First-principles data

## HfMoW2Si4 [Pmmm, no. 47]
DFT (PBEsol) results
formation energy from the elements: -0.09 eV atom⁻¹

## Nb3Si5C8 [P3m1]
PET-OMat-S (machine-learned potential) results
formation energy from the elements: 0.06 eV atom⁻¹

## MgZrNi4 [F-43m, no. 216]
DFT (PBEsol) results
formation energy from the elements: -0.43 eV atom⁻¹

## PdTaF6 [C2/m, no. 12]
vdW-DF3-opt2 results
remark: doubtful: it includes the strain energy of another functional's geometry
formation energy from the elements: -2.53 eV atom⁻¹

## MgZnMo2As4 [P-3m1, no. 164]
MACE-MPA-0 (machine-learned potential) results
remark: doubtful: it relaxed to a cell whose proportions differ from the given one's by over 8%
formation energy from the elements: -0.21 eV atom⁻¹

## TiSn3S8 [P3m1, no. 156]
r²SCAN+D3(BJ) results
formation energy from the elements: -0.81 eV atom⁻¹

## SrMg4Ag5 [P4/mmm, no. 123]
PET-OMat-S (machine-learned potential) results
formation energy from the elements: -0.22 eV atom⁻¹

## In2GaP2As [I4mm]
OFR2 results
formation energy from the elements: -0.05 eV atom⁻¹

## HfMnPtRh [F-43m, no. 216]
DFT-LDA results
remark: doubtful: it includes the strain energy of another functional's geometry
formation energy from the elements: -0.50 eV atom⁻¹

## PtNi2 [P-3m1, no. 164]
DFT (PBEsol) results
formation energy from the elements: 0.01 eV atom⁻¹

## Ga2Sc4N3P3 [P3m1]
r2SCAN meta-GGA results
formation energy from the elements: -1.04 eV atom⁻¹

## Fe4IrNiGe2 [P-4m2, no. 115]
r2SCAN meta-GGA results
remark: doubtful: it relaxed to a cell whose proportions differ from the given one's by over 8%
formation energy from the elements: -0.12 eV atom⁻¹

## CaCu2Al [P63/mmc, no. 194]
PET-OMAD-S (machine-learned potential) results
formation energy from the elements: -0.24 eV atom⁻¹

## KRuF2Cl2 [P4/mmm, no. 123]
DFT (PBEsol) results
formation energy from the elements: -1.44 eV atom⁻¹

## CoNiAlSi2 [P2/c, no. 13]
SevenNet-0 (machine-learned potential) results
formation energy from the elements: -0.52 eV atom⁻¹

## Cu2PbGeS2Se2 [C2, no. 5]
MACE-MPA-0 (machine-learned potential) results
formation energy from the elements: -0.30 eV atom⁻¹

## MgCo2 [Fd-3m, no. 227]
r2SCAN meta-GGA results
formation energy from the elements: -0.01 eV atom⁻¹

## SbGaO3 [Cm, no. 8]
DFT (PBEsol) results
formation energy from the elements: -1.62 eV atom⁻¹

## In3Ga4P3As4 [R3m, no. 160]
r2SCAN meta-GGA results
formation energy from the elements: -0.39 eV atom⁻¹

## Mg3CdO4 [Pmmm, no. 47]
RPA@r²SCAN results
formation energy from the elements: -2.53 eV atom⁻¹

## Zr4P3O [Cmmm, no. 65]
DFT-LDA results
remark: doubtful: it includes the strain energy of another functional's geometry
formation energy from the elements: -1.70 eV atom⁻¹

## ScHfCoZn [P4mm, no. 99]
MACE-MPA-0 (machine-learned potential) results
formation energy from the elements: -0.34 eV atom⁻¹

## FeCoPtPd [Pmmm, no. 47]
r2SCAN meta-GGA results
remark: doubtful: it includes the strain energy of another functional's geometry
formation energy from the elements: -0.19 eV atom⁻¹

## Sn3Cd2SeTe4 [R3m]
HSE06 hybrid DFT results
remark: doubtful: it includes the strain energy of another functional's geometry
formation energy from the elements: -0.34 eV atom⁻¹